DFT (PBEsol) run on Li3Cu6Al (P21/m) finished: shear elastic modulus = 37 GPa, E-modulus = 97 GPa
DFT (r2SCAN) run on La3P2Se (P-3m1, No. 164) finished: shear elastic modulus = 44 GPa, E-modulus = 110 GPa
DFT (r2SCAN) run on Li3Mg4Al2 (P-3m1) finished: shear elastic modulus = 31 GPa, E-modulus = 75 GPa
r2SCAN+D4 run on YBiTe3 (R3m, No. 160) finished: shear elastic modulus = 18 GPa, E-modulus = 44 GPa
r2SCAN+rVV10 run on Rb2MgSnTe4 (I-42m, No. 121) finished: shear elastic modulus = 13 GPa, E-modulus = 31 GPa
DFT (r2SCAN) run on GaGeO3 (R-3, No. 148) finished: shear elastic modulus = 44 GPa, E-modulus = 122 GPa
DFT (r2SCAN) run on Lu4TiN5 (Immm, No. 71) finished: shear elastic modulus = 161 GPa, E-modulus = 381 GPa
r2SCAN+rVV10 run on NaUF6 (Fm-3m, No. 225) finished: shear elastic modulus = 11 GPa, E-modulus = 29 GPa